DFT results

With r2SCAN meta-GGA, we obtain for ZrNiCd (space group Cmcm) a calculated band gap of 0.00 eV.